Computed values

low-density a-InGaZnO<sub>4</sub> model with ρ = 4.75 g·cm⁻³, In atom (with a share of the trapped electrons; neighbours O at 2.11, 2.11 and 2.17 Å; nearest metal Ga at 2.68 Å; 1.59 Å from the defect) at an O vacancy (charge 0; the missing O was bonded to 1 In and 2 Ga; nearest metals In at 1.6 Å, Ga at 1.6 Å, Ga at 2.5 Å, Ga at 3.3 Å and Ga at 3.6 Å) / LAK ΔSCF on r²SCAN geometries (remark: not checked against measurements; a learned potential made the glass; includes a lasting rearrangement of the glass) / core-level In 3d binding-energy shift (relative to its element's mean in the defect-free film) -0.47 eV